First-principles data

Calculations on the (001) surface plane of UB₂C (Pmma) (12.2 Å thick film) with GGA-PBEsol yield a work function of 4.7 eV.

With r2SCAN+SOC, we obtain for the (101) surface plane of Al₄Ti₂Hf (I4/mmm) (8.3 Å thick film) a work function of 4.4 eV.

With GGA-PBEsol, we obtain for a (0001) film of TaRu3 (about 9 Å thick, with Rh for the outermost Ru) a work function of 4.6 eV.

With r²SCAN, we obtain for the (010) surface plane of barium monosilicide (Pnma) (10.2 Å thick film) a work function of 2.5 eV.

Calculations on the (001) surface plane of In₅Cu₂Sr (C2/m) (8.1 Å thick film) with HSE yield a work function of 4.1 eV.

With GGA-PBEsol, we obtain for the (001) surface plane of Cu₂ScSi (Cmcm) (6.3 Å thick film) a work function of 4.1 eV.

With HSE, we obtain for the (001) surface plane of Sn₆Rh₄La (I4̄2m) (4.8 Å thick film) a work function of 4.5 eV.

With DFT-LDA, we obtain for the (001) surface plane of TaZrSi (I4/mmm) (21.9 Å thick film) a work function of 3.4 eV.

With GGA-PBEsol, we obtain for the (110) surface plane of Ni₃Co₂Fe₃ (P4mm) (5.2 Å thick film) a work function of 4.8 eV.

Calculations on the (110) surface of Hf4MnRh3 (P4/mmm) (9.1 Å film) with HSE yield a work function of 4.2 eV.

Calculations on the (100) surface plane of Cu₂GeSSe₂ (Imm2) (11.7 Å thick film) with GGA-PBEsol yield a work function of 5.2 eV.

With GGA-PBEsol, we obtain for the (010) surface plane of TiNb₂HfO₈ (Cmm2) (10.1 Å thick film) a work function of 4.1 eV.

Calculations on the (110) surface plane of NbTiZr₂N₄ (P4mm) (6.7 Å thick film) with HSE (remark: doubtful) yield a work function of 2.3 eV.

With GGA-PBEsol, we obtain for the (100) surface plane of IrSr₂O₃ (Immm) (7.3 Å thick film) a work function of 2.5 eV.

Calculations on the (10-10) surface of ScOsGe (P-62m) (6.0 Å film) with GGA-PBEsol yield a work function of 4.0 eV.

With rev-vdW-DF2, we obtain for the (110) surface of WMoGe2Si2 (P4/mmm) (9.2 Å film) a work function of 4.6 eV.